Calculated properties

GaAl2N2P in P3m1, C substituting for N (site 1 of 4), 25% C | OFR2 | near-Fermi-level density of states (DOS, window half-width ≈ 0.4 eV) 0.141 states/eV per atom
Mg4La2AuAg in Amm2 | rev-vdW-DF2 | near-Fermi-level density of states (DOS, window half-width ≈ 0.4 eV) 0.659 states/eV per atom
Nb2CuC MAX phase, point defect V_C^0, 32-atom supercell | r²SCAN+D3(BJ)-ATM | near-Fermi-level density of states (DOS, window half-width ≈ 0.4 eV) 0.629 states/eV per atom
AuAg8In3 in P3m1 | DFT (r2SCAN) (remark: doubtful) | near-Fermi-level density of states (DOS, window half-width ≈ 0.4 eV) 0.233 states/eV per atom
NiCu6Ge (nickel copper germanide) in #38 | BEEF-vdW | near-Fermi-level density of states (DOS, window half-width ≈ 0.4 eV) 0.391 states/eV per atom
Y2Ni4Ga3Si (yttrium nickel gallium silicide) in #115, point defect Ga_Ni^0 (site 1 of 3), 30-atom supercell | hybrid DFT (HSE06) | near-Fermi-level density of states (DOS, window half-width ≈ 0.4 eV) 0.417 states/eV per atom
HoPdBi in F-43m, neutral Pd vacancy, 24-atom cell | HSEsol | near-Fermi-level density of states (DOS, window half-width ≈ 0.4 eV) 0.587 states/eV per atom | spin polarization around the Fermi energy -66.94 % | total magnetization of the cell 30.6 μB | largest local magnetic moment (spin contribution) 4.041 μB
Y2PdAu3Ga4 in P-4m2 | MS-B86bl | near-Fermi-level density of states (DOS, window half-width ≈ 0.4 eV) 0.450 states/eV per atom
Mg6Sc6ZrTi2 in Fmmm | mBEEF | near-Fermi-level density of states (DOS, window half-width ≈ 0.4 eV) 0.834 states/eV per atom
Co-Ni-Cu compound CoNi4Cu3 in #10, point defect N_i^0, 32-atom supercell | DFT (r2SCAN) | near-Fermi-level density of states (DOS, window half-width ≈ 0.4 eV) 0.927 states/eV per atom | spin polarization around the Fermi energy -53.19 % | total magnetization of the cell 14.07 μB | largest local magnetic moment (spin contribution) 2.059 μB
Ta11NbCr4 in Pm-3m | DFT (r2SCAN) | near-Fermi-level density of states (DOS, window half-width ≈ 0.4 eV) 1.188 states/eV per atom | E_mix (ref. Nb3Cr and Ta3Cr, both Fm-3m) -6.315 meV/atom
Co-Al compound CoAl3 in #2 | SCAN+rVV10 | near-Fermi-level density of states (DOS, window half-width ≈ 0.4 eV) 0.270 states/eV per atom
Nb-Pd-Zn compound Nb2Pd9Zn in #123 | optPBE-vdW (remark: doubtful: the average over energy may be far from the value at the Fermi level itself, and can even change the other way) | near-Fermi-level density of states (DOS, window half-width ≈ 0.4 eV) 0.617 states/eV per atom
Nb-Co-Ni-Al compound NbCo3Ni3Al in #38, point defect Ga_Al, site fraction 1/4 | DFT-PBEsol | near-Fermi-level density of states (DOS, window half-width ≈ 0.4 eV) 1.041 states/eV per atom | spin polarization around the Fermi energy -33.08 % | total magnetization of the cell 10.29 μB | largest local magnetic moment (spin contribution) 0.849 μB
Mo5Ag2 in I4/mmm, neutral Mo-on-Ag antisite, 35-atom cell | DFT (r2SCAN) | near-Fermi-level density of states (DOS, window half-width ≈ 0.4 eV) 0.717 states/eV per atom
Sr-La-Ag compound SrLa2Ag6 in #191 | DFT (r2SCAN) | near-Fermi-level density of states (DOS, window half-width ≈ 0.4 eV) 0.634 states/eV per atom